## scheelite-type CaMoO4 (I4_1/a), Co_Ca center, 25% Co doping
mTASK results
total spin moment per cell: 2.995 μB
maximum spin magnetic moment on a single atom: 2.803 μB

## hexagonal NaLiTe (P-62m), I_Te center (next to 6 Li and 3 Na), sublattice concentration 1/9
DFT (LDA) results
remark: doubtful
total spin moment per cell: 0.000 μB
maximum spin magnetic moment on a single atom: 0.000 μB

## Sr2LaCoMnO7 (I4mm), F substituting for O (next to 1 Co and 1 Mn), 1 in 28
DFT-PBEsol results
remark: doubtful
total spin moment per cell: 18.74 μB

## monoclinic HCrO2 (Cc), V_O^{0} center (site 2 of 2), 32 atoms/cell
MS-PBEl results
total spin moment per cell: 0.000 μB
maximum spin magnetic moment on a single atom: 3.168 μB

## α-GeSe (Pnma), Nb substituting for Ge, 12.5% Nb
GAM results
remark: doubtful: the moment doesn't fit the electron count, so bands are partly filled on this k-mesh
total spin moment per cell: 0.707 μB
maximum spin magnetic moment on a single atom: 0.512 μB

## cubic Cs2PoBr6 (Fm-3m), Al_Po center, sublattice concentration 1/4
DFT-PBEsol results
remark: doubtful
total spin moment per cell: 0.500 μB
maximum spin magnetic moment on a single atom: 0.053 μB

## tetragonal Mg2TiO4 (P4_122), Ga_Mg center (6-fold site), sublattice concentration 1/8
DFT-r2SCAN results
total spin moment per cell: 0.998 μB
maximum spin magnetic moment on a single atom: 0.287 μB

## tetragonal MnRh5Se8 (I-4m2), Ir_Rh center (4-fold site), sublattice concentration 1/10
DFT-HSE06 results
remark: doubtful
total spin moment per cell: 4 μB
maximum spin magnetic moment on a single atom: 4.164 μB

## cubic NaCaCrH6 (F-43m), Ni_Cr center, sublattice concentration 1/4
DFT-r2SCAN results
remark: doubtful: the moment doesn't fit the electron count, so bands are partly filled on this k-mesh
total spin moment per cell: 9.401 μB
maximum spin magnetic moment on a single atom: 2.177 μB

## rhombohedral In6AlP5Sb2 (R3m), S_P center (site 2 of 5), 5% S doping
DFT-PBEsol results
remark: doubtful
total spin moment per cell: 0.110 μB
maximum spin magnetic moment on a single atom: 0.010 μB

## tetragonal TiO2 (I4/m), N_O center (2-fold site), sublattice concentration 1/24
DFT-r2SCAN results
total spin moment per cell: 1 μB
maximum spin magnetic moment on a single atom: 0.591 μB

## tetragonal Y2MnSe4 (I4_1/amd), I_Se center, sublattice concentration 1/16
BEEF-vdW results
remark: doubtful: the moment doesn't fit the electron count, so bands are partly filled on this k-mesh
total spin moment per cell: 19.15 μB
maximum spin magnetic moment on a single atom: 4.283 μB

## altaite (PbTe), Ta_Pb center, sublattice concentration 1/16
DFT-r2SCAN results
total spin moment per cell: 2.969 μB
maximum spin magnetic moment on a single atom: 1.686 μB

## Ba5P4 (Cmce), La substituting for Ba (14-fold site), 1 in 20
DFT-r2SCAN results
total spin moment per cell: 1 μB
maximum spin magnetic moment on a single atom: 0.252 μB

## Sr2AlNbO6 (Fm-3m), In substituting for Sr, 1 in 8
DFT-PBEsol results
total spin moment per cell: 1 μB
maximum spin magnetic moment on a single atom: 0.423 μB

## monoclinic CaBiS2Br (C2/m), As_S center (4-fold site), sublattice concentration 1/12
optB88-vdW results
total spin moment per cell: 0.999 μB
maximum spin magnetic moment on a single atom: 0.328 μB